HSE06 on r2SCAN geometries predicts that an In atom (neighbours O at 2.05, 2.09, 2.14, 2.15 and 2.28 Å; nearest metal Zn at 2.83 Å; 4.32 Å from the defect) at an O vacancy (charge +1; the missing O was bonded to 1 In, 1 Ga and 1 Zn; nearest metals In at 2.0 Å, Zn at 2.0 Å, Ga at 2.6 Å, Ga at 3.2 Å and In at 3.8 Å) in amorphous InGaZnO$_{4}$ generated with a cooling rate of 3 K/ps (remark: a learned potential made the glass; it may ionize in a larger cell; this form is never the stable one in HSE06) has a net s spin on the atom (in its PAW sphere) of 0.004 electrons, a net p spin on the atom (in its PAW sphere) of 0.001 electrons and a net d spin on the atom (in its PAW sphere) of 0.000 electrons.